Computed values

PBEsol ΔSCF on r2SCAN+rVV10 geometries gives a Cl atom (bonded to Hf, and to Al of the surface; one of 4 alike) of intact adsorbed HfCl4 on bare AlN (10-10) substrate (coverage 1.08 × 10¹⁴ cm⁻²) (remark: not checked against measurements) a Cl 2p3/2 BE shift (reference: Cl attached to Hf in HfCl4 vapor) of -1.67 eV. LAK on r2SCAN geometries predicts that an O atom (bonded to 3 In and 1 Ga; 2.61 Å from the defect) at an O vacancy holding two H (charge +2; as one H on metal and a hydroxyl; the missing O was bonded to 3 In and 1 Zn; nearest metals Zn at 1.9 Å, In at 2.1 Å, In at 2.2 Å, In at 2.4 Å and In at 3.6 Å) in amorphous mixed oxide of indium, gallium and zinc in the atomic proportions 4:1:1 (remark: such values missed their lab check; a learned potential made the glass) has an oxygen-17 quadrupolar coupling C_Q of 2.70 MHz. transition-state theory on HSE06-D3(BJ)//r2SCAN+rVV10 predicts that the reaction N-[C3H7Cl2Si]* + MoCl5 → N-MoCl4* + [C3H7Cl2Si]Cl at a full inhibitor layer of trichloro(propyl)silane (bound by Si(nPr)Cl3 + H* → SiC3H7Cl2* + HCl; 2.6 per nm²) on amorphous Si3N4 with 4.3 NH2 and 4.3 NH per 100 Å² of surface (in-plane cell area 1.16 nm², pressure of the gas 10 Pa) (remark: not checked against measurements; from a constrained structure, not a true saddle; its edge-sharing tetrahedra may be unusually reactive; its electronic state is in doubt; one patch of a glass that a learned potential made; the final products' energy is unknown; the slab has a lower form; with estimated vibrations) has a lg(r_net / s⁻¹) per site, competing pathways excluded, T = 250 °C of -29.6, a lg(r_net / s⁻¹) per site, competing pathways excluded, T = 400 °C of -23.5 and a lg(r_net / s⁻¹) per site, competing pathways excluded, T = 550 °C of -19.5. HSE06 gives a Cu_Al center in sapphire (Al2O3) a nearest-neighbour Cu–O distance, charge state +1 of 1.85 Å, an off-centre displacement of the Cu atom at charge +1 of 0.07 Å, a nearest-neighbour Cu–O distance, charge state 0 of 1.92 Å, an off-centre displacement of the Cu atom at charge 0 of 0.02 Å, a nearest-neighbour Cu–O distance, charge state -1 of 1.90 Å and an off-centre displacement of the Cu atom at charge -1 of 0.09 Å. LAK on r2SCAN geometries gives a Ga atom (bonded to 5 O; 2.45 Å from the defect) at interstitial H (charge +1; as a hydroxyl; nearest metals Ga at 2.4 Å, Ga at 2.4 Å, Ga at 2.7 Å, Ga at 2.8 Å and Ga at 3.0 Å) in amorphous In-Ga oxide (In:Ga = 1:2) (remark: such values missed their lab check; a learned potential made the glass; includes a lasting rearrangement of the glass; the sign means little, as η is near 1) a C_Q (e²qQ/h) of ⁷¹Ga of 10.9 MHz. r2SCAN + T-matrix and Boltzmann transport gives a Si_As center in zinc-blende GaAs (space group F-43m, No. 216) (N_defect = 1e20 cm^-3, charge state -1, free-carrier scattering omitted) (remark: this method missed its lab check on dopants that give free carriers) a mode-averaged phonon scattering rate at 0.5 THz due solely to defect-induced mass disorder of 0.0048 ns⁻¹, a mode-averaged phonon scattering rate at 1 THz due solely to defect-induced mass disorder of 0.083 ns⁻¹, a mode-averaged phonon scattering rate at 1.5 THz due solely to defect-induced mass disorder of 0.51 ns⁻¹, a mode-averaged phonon scattering rate at 2 THz due solely to defect-induced mass disorder of 2.8 ns⁻¹, a mode-averaged phonon scattering rate at 3 THz due solely to defect-induced mass disorder of 12 ns⁻¹ and a mode-averaged phonon scattering rate at 4 THz due solely to defect-induced mass disorder of 3.9 ns⁻¹. r2SCAN predicts that a free-standing 1.17 nm thick (010) film of NiSi (space group Pnma) (7 atomic layers, with 3.5 F atoms/nm² adsorbed in an ordered layer on the top face) (remark: not checked against measurements) has an adsorption energy per F atom relative to ½ F2 (negative = bound, no ZPE) of -4.46 eV. RPBE on r2SCAN+rVV10 geometries gives a shorted capacitor of polar (Pca21) Hf0.5Zr0.5O2 (001) between Ti-ended TiN(111) electrodes (8 cation planes thick, ordered alloy, rock-salt TiN strained to fit the film, abrupt single-domain model, polarization counted from cubic fluorite, with Ti in place of all the outermost cations at its top interface) (remark: not checked against measurements) an energy difference between polarization states (up minus down) of -0.31 J m⁻². rev-vdW-DF2 predicts that the reaction Ni(dmap)2* + H* → Ni(dmap)* + Hdmap* on Si-terminated NiSi2(111) (Hdmap: 1-dimethylamino-2-propanol, dmap: 1-dimethylamino-2-propoxide) (remark: this method missed its lab check; the path may rise further; only an estimate, as no saddle converged) has an E_act vs. separately adsorbed reactants of 1.36 eV. ωB97M-V//ωB97X-D3(BJ) gives gaseous AlH2Cl (name: chlorodihydridoaluminium) (remark: not checked against measurements) a vertical electron affinity of 0.01 eV, an EA_ad of 0.49 eV and a negative-ion vertical detachment energy of 1.36 eV. r2SCAN+rVV10 gives yttrium-doped ZrO2 in the polar Pca2_1 phase, Y on 6.25% of cation sites with compensating V_O on 1.56% of O sites (on a (001) polar-phase template at +2% epitaxial strain, in its own energetically favored orientation, one Zr30Y2O63 quasirandom configuration) a cell volume normalized per cation site of 34.98 Å³ and a (σxx + σyy)/2 with z along the plane normal, tensile positive of 5.6 GPa. r2SCAN+rVV10 with HSE06 band edges predicts that a C_Zn center in ZnTe (space group F-43m, No. 216) (remark: spin-orbit coupling matters here, and is left out; a charge may not be stable) has a (2+/+) charge transition level above the VBM of 0.11 eV and a (2+/+) charge transition level below the CBM of 2.21 eV. rev-vdW-DF2//r2SCAN+rVV10 predicts that MoCl5 adsorbed on a full inhibitor layer of butyltrihydroxysilane (bound by Si(nBu)(OH)3 → SiC4H11O3* + ½ H2; 5.4 per nm²) on W(110) (clean surface) (1.48 nm² supercell) (remark: not checked against measurements; the adsorbed precursor is ionized, so this holds only at about one per cell) has a molecular adsorption energy (negative if bound) of -1.58 eV. r2SCAN on r2SCAN+rVV10 geometries predicts that the reaction Si-O + NH3 → Si-NH2 + H-O of one molecule with one Si-O bond in non-crystalline SiO2 (typical-bond average, N = 3) (remark: the same calculation in r2SCAN+rVV10 missed its lab check on reaction energies; a learned potential made the glass) has an E(product) − E(empty glass) − E(free molecule) of 1.23 eV. HSE06 on r2SCAN geometries gives an In atom (bonded to 4 O and 1 H; to 5 O without the defect; 1.86 Å from the defect) at an O vacancy holding one H (charge +1; as H on metal; the missing O was bonded to 1 In and 3 Zn; nearest metals Zn at 1.9 Å, In at 2.1 Å, Zn at 2.3 Å, Zn at 2.8 Å and Zn at 3.2 Å) in a-InZnO (In:Zn = 1:3) (remark: such values missed their lab check, which had only other elements; a learned potential made the glass) a quadrupole coupling constant C_Q of ¹¹⁵In of -286 MHz. HSE06-D3(BJ)//r2SCAN+rVV10 with a CCSD(T) cluster correction predicts that the reaction CH3* + H* → CH4(g) (recombinative desorption) at two bonded surface atoms (Si-CH3 and Si-H) on otherwise H-covered Si(110) (1.25 nm² cell) (remark: r2SCAN+rVV10 missed its lab check on barriers) has an Ea from the start of the path of 3.26 eV and a barrier for the back reaction of the adsorbed products of 1.41 eV. DD-RSH-CAM predicts that interstitial Ru in cubic Y2O3 (space group Ia-3) (remark: a lower state may be missing; less sure for a partly filled d or f shell; an unsure finite-size correction; a charge may not be stable; the carriers may be the host's own; the host's gap may be too wide; this method missed its lab check) has a (6+/5+) charge transition level above the VBM of 0.75 eV and a (6+/5+) charge transition level below the CBM of 6.33 eV. HSE06-D3(BJ)//r2SCAN+rVV10 gives the reaction BuSH → SBu* + H* (by S-H scission; BuSH = butanethiol) on wurtzite CoO(0001) with 5.7 bridging OH per nm² (a model of cobalt's native oxide) (1.40 nm² cell) (remark: r2SCAN+rVV10 missed its lab check on barriers; a lower path may exist; an unconfirmed saddle; includes a rearrangement of the surface) an activation barrier relative to the adsorbed state of 0.23 eV. PBEsol gives polar orthorhombic (Pca21) HfO2 with Ta on 3.12% of the cation sites and N on 1.56% of the anion sites (stress-free, one quasi-random Hf31TaO63N cell, uniform polarization reversal with the polar and spacer layers swapping roles) (remark: not checked against measurements) an energy of the switched state referenced to the as-built state, dopants staying on the same sites of 5.4 meV per formula unit and a Psp (half the switching charge along c) of 54.9 μC cm⁻². r2SCAN + T-matrix gives a Ti_C center in 4H-SiC (polytype 4H, h site, charge q = +2, relaxed off-site into a configuration resembling Ti_i–V_C) (remark: not checked against measurements; the defect's scattering is probably a little low; a weak resonance can come from the cell's size) a resonance frequency for phonon scattering of 4.9 THz. HSE06 on r2SCAN+rVV10 geometries predicts that antipolar Pbca-Hf0.5Zr0.5O2 with 6.25% of the host cations replaced by lanthanum and 1.56% of the oxygen sites left vacant to compensate (on a (111) polar-phase template at 0% epitaxial strain, in its own energetically favored orientation, one Hf15Zr15La2O63 quasirandom configuration) (remark: not checked against measurements) has a total energy relative to the ferroelectric orthorhombic (Pca2_1) film of -3.4 meV per formula unit. LDA gives barium-doped HfO2 in the polar Pca2_1 phase, Ba on 3.12% of cation sites with compensating V_O on 1.56% of O sites (biaxially strained (-3%) (001) film, single Hf31BaO63 SQS, coherent polarization reversal through the tetragonal structure) (remark: the same calculation in r2SCAN+rVV10 missed its lab check; real films switch at far lower fields) a theoretical intrinsic coercivity from the steepest slope of the polarization-reversal path, forward of 18.3 MV/cm and an intrinsic switching field from the maximum slope of the energy path, backward of 9.6 MV/cm. HSE06 on r2SCAN geometries gives bulk ZnO (P63mc) in which sulfur occupies 6.25% of the oxygen positions (impurity density 2.6×10²¹ cm⁻³) (neutral dopants in a periodic supercell, undoped r2SCAN lattice parameters, without SOC) (remark: not checked against measurements) a conduction band velocity renormalization v/v_undoped at the nominal Fermi level for one electron per dopant (corrected for Brillouin-zone folding) of 1.01, a Bloch character of the unfolded conduction band at the filling level for one electron per dopant atom of 93 %, a relative S weight in conduction-band states at the one-electron-per-dopant filling level of 2.8 % and a projected weight of the undoped conduction band on the atom to be replaced, at the level one electron per dopant would reach of 3.6 %. HSE06 ΔSCF gives a Ga atom (bonded to 5 O at 1.85 to 2.01 Å; 1.9 Å from the defect's centre; 0.8 Å into the amorphous In3GaZn2O8 from the interface) at an O vacancy (charge +2; 0.1 Å into the amorphous In3GaZn2O8 from the interface) in a stack of a-Al2O3-coated a-In3GaZn2O8 (remark: atoms' shifts narrowly missed their lab check; one small model of the interface; includes a wider rearrangement of the stack; atoms move off their sites) a Ga 2p core-level shift relative to the same atom in the defect-free structure of 0.53 eV. r2SCAN+rVV10 gives a free-standing (-111) film of 6 cation layers cut from monoclinic (P21/c) HfO2 (bare, doped with 2 Lu for Hf and 1 O vacancy per 44 Å² cell, dopants in the middle layers) (remark: not checked against measurements; the k-mesh can miss a band edge; 4f levels left out) an ionization potential (IP) at the face with the higher vacuum level of 6.85 eV, an IP (surface with the lower vacuum level) of 6.74 eV, an electron affinity χ on the side with the higher vacuum level of 3.12 eV, an EEA on the low-vacuum-level side of the slab of 3.01 eV and a calculated VBM–CBM gap (counting any surface states) of 3.73 eV. RPBE//rev-vdW-DF2 gives the dissociation AlH2(Me-amd)* → AlH2* + Me-amd* on the Al/Co-terminated CoAl(110) surface (Me-amd: N,N'-dimethylacetamidinate) (remark: this method puts whole depositions too far uphill) a reaction energy relative to isolated adsorbed species, without coadsorbate interactions of 1.37 eV. HSE06 gives a Si dangling bond (backed by two Si and one O) near the interface of HfO2/nitrided SiO2 on Si(001) (0.4 Å into the Si from interface 1, the upper (001) face of Si against SiO2, total charge 0, reaction: Si• + H2 → Si-H + H) (remark: one path at one site in one model; the released atom ends up bonded, not free; this method missed its lab check) an initial-state energy relative to the isolated neutral dangling bond and gas-phase H2 of 0.10 eV, a relative energy of the transition state (zero: separated neutral dangling bond and H2 gas molecule) of 0.97 eV and a ΔE_rxn (separated reactants → separated products) of 0.90 eV. LDA predicts that wurtzite GaN with Yb on 16.7% of the cation sites (stress-free, one quasi-random Ga40Yb8N48 cell) (remark: not checked against measurements) has a kt² of 5.4 %. r2SCAN predicts that an O atom (neighbours Ga at 1.92 Å (which has 4 O), In at 2.16 Å (4 O), In at 2.37 Å (6 O), Zn at 2.37 Å (4 O); 2.19 Å from the defect) at an O vacancy (charge +2; the missing O was bonded to 1 In and 2 Ga; nearest metals Ga at 1.9 Å, Ga at 2.0 Å, In at 2.6 Å, In at 3.0 Å and Zn at 3.5 Å) in amorphous InGaZnO4 of low density (5.24 g/cm³) (remark: such values missed their lab check; a learned potential made the glass) has an oxygen-17 quadrupolar coupling C_Q of -3.92 MHz and a η (EFG) of 0.47. r2SCAN gives Mg (space group I4/mmm, No. 139) (remark: not checked against measurements; in this method it relaxed into a higher symmetry; the lattice has imaginary phonons at 295 K in one or more functionals) a combined area of the spin-up and spin-down Fermi surfaces of 37.5 Å⁻², a vF (Fermi-surface average) of 13.0 ×10⁵ m/s and a density of states at the Fermi level of 0.426 states/(eV atom). HSE06 gives Cl adatom on a freestanding 2H-WS2 monolayer (remark: such sites, shapes and spins missed their lab check) a height of chlorine above the surface atomic plane of the 2D layer (charge state 0) of 2.45 Å, a Cl Bader charge, charge state 0 of -0.31 e, a net spin magnetic moment (q = -1) of 0.0 μB, a nearest-neighbour Cl–S distance in charge state -1 of 3.07 Å, a height of chlorine above the surface atomic plane of the 2D layer (charge state -1) of 2.48 Å and a Cl Bader charge, charge state -1 of -0.74 e. optB88-vdW//rev-vdW-DF2 gives CH3N(C)CH2CNCH2 on Co(0001) (remark: the same calculation in rev-vdW-DF2 missed its lab check) a ΔEf (vs. CH4(g), NH3(g), H2(g)) of 5.89 eV.